First-principles data

Crystal  Symmetry  Functional  Remark  Result
Fm-3m NaCl(100)/P4/nmm PrSF(001) junction  -  r2SCAN+rVV10  -  work of separation 0.698 J/m²; shortest distance across 2.67 Å; interface dipole -1.43 eV
Pmmn Cu3Sn(100) on P3121 GeO2(10-10)  -  r2SCAN+rVV10  -  shortest distance across 2.06 Å
Pnma Sr2Sn(100)/Pnma SrCaSn(100) junction, fit 2  -  r2SCAN+rVV10  -  work of separation 1.38 J/m²; shortest distance across 3.32 Å; interface dipole -0.267 eV
P4/nmm LaOCl(001)/F-43m GaAs(110) heterointerface, fit 2  -  r2SCAN+rVV10 with HSE06 band edges  -  valence offset (film less substrate) -2.79 eV; conduction offset (film less substrate) 1.50 eV
P63/mmc Co(0001) on Fd-3m C(111)  -  r2SCAN+rVV10  -  shortest distance across 1.98 Å
Hf(10-10)/PtTe2 monolayer contact  -  r2SCAN+rVV10  the sheet didn't stay whole  unrelaxed work of separation 3.51 J/m²; spacing 1.77 Å; work function of the contact 3.87 eV; change of vacuum level on adding the sheet 0.908 eV
P-3m1 MgO2H2(0001)/4H SiC(0001)B junction, fit 2  -  r2SCAN+rVV10  -  work of separation 1.18 J/m²; shortest distance across 1.76 Å; interface dipole -4.47 eV
GaAs0.3125Sb0.6875/GaAs on In0.235Ga0.765As(110)  -  HSE06 + SOC  -  electron barrier from the first layer into the second -0.256 eV; hole barrier from the first layer into the second 0.772 eV; computed first layer's gap 0.456 eV; computed second layer's gap 0.973 eV
Fm-3m CaF2(110)/Pnma SrTa2O6(001) heterointerface, fit 2  -  r2SCAN+rVV10 with HSE06 band edges  -  valence offset (film less substrate) -2.05 eV; conduction offset (film less substrate) 2.64 eV
Fm-3m Au(111) on R-3c CaCO3(10-11)  -  r2SCAN+rVV10  this method failed a lab check: work of separation  work of separation 0.440 J/m²
P-4m2 InGaAs2(100) [zincblende (110)] on P63mc InN(11-20)  -  r2SCAN+rVV10  -  work of separation 1.02 J/m²; shortest distance across 1.98 Å; interface dipole 0.136 eV
Pnma SrGd2O4(100)/P21/m V2O5(001) junction  -  r2SCAN+rVV10  -  work of separation 0.796 J/m²; shortest distance across 2.47 Å; interface dipole -3.07 eV
V5AlC2  Immm  DFT (r2SCAN)  -  formation energy -0.44 eV per atom
I4/mmm WSi2(001)/Fm-3m MgO(100) junction, fit 2  -  r2SCAN+rVV10  -  shortest distance across 1.71 Å; interface dipole 1.47 eV
P63/mmc Co(10-10)/Fm-3m LiCl(100) junction  -  r2SCAN+rVV10  -  shortest distance across 2.52 Å; interface dipole 1.20 eV
P-6m2 GaSe(0001)/R-3m Bi2GeTe4(0001) heterointerface  -  r2SCAN+rVV10 with HSE06 band edges  -  valence offset (film less substrate) -0.315 eV; conduction offset (film less substrate) 1.12 eV
P-62m Pt2Ge(10-11)/Fm-3m CaO(100) junction  -  r2SCAN+rVV10  -  shortest distance across 2.14 Å; interface dipole 2.15 eV
P63/mmc PtSn(10-10) on Fm-3m CaO(100)  -  r2SCAN+rVV10 with HSE06 band edges  this method failed a lab check: a barrier's change between two metals on one substrate  electron barrier 2.23 eV; hole barrier 3.08 eV
R-3m BaSiF6(10-10)/Ia-3 Lu2O3(100) heterointerface  -  r2SCAN+rVV10 with HSE06 band edges  -  valence offset (film less substrate) -3.98 eV; conduction offset (film less substrate) 0.617 eV
In0.6875Ga0.3125As/In0.25Al0.75As0.8125Sb0.1875 on InP(001)  -  HSE06 + SOC  -  electron barrier from the first layer into the second 0.967 eV; hole barrier from the first layer into the second 0.207 eV; computed first layer's gap 0.477 eV; computed second layer's gap 1.65 eV
ordered Hg0.5Cd0.5S  I-42d  derived from HSE06 and from an estimate of the branch point (r2SCAN+rVV10)  -  shifted height of the branch point above the conduction-band bottom 0.14 eV
Fd-3m Ge(100)/Fd-3m C(100) junction  -  r2SCAN+rVV10  -  shortest distance across 1.95 Å
BiGaO3/NaSbO3 on CaTiO3(001)  -  a dielectric-dependent hybrid + SOC  this method failed a lab check: barrier for electrons  electron barrier from the first layer into the second -1.38 eV
P-3m1 MgCl2(0001)/P42/nmc HgI2(001) junction  -  r2SCAN+rVV10  -  work of separation 0.148 J/m²; shortest distance across 3.78 Å; interface dipole 0.0114 eV